Simulation summary

Experiment gives Fe (Im-3m) a shear modulus of 81.6 GPa (293 K, soft), a Young's modulus of 206 GPa (ferrite) and a C11 of 237 GPa (α, single crystal). According to r2SCAN meta-GGA, α-Fe has a DOS within ~0.2 eV of EF of 0.737 states/eV per atom, a ⟨vF⟩ of 4.499 10⁵ m/s, a spin polarisation in the vicinity of the Fermi level of -66.70 %, an isotropic shear modulus μ (Hill approximation) of 68.50 GPa, a Hill-averaged Young's modulus of 182.5 GPa and an elastic stiffness coefficient c11 of 230.3 GPa.
At the DFT (PBEsol) level, CoRu2 (space group P-62m, hexagonal) shows a calculated VBM–CBM gap of 0.00 eV.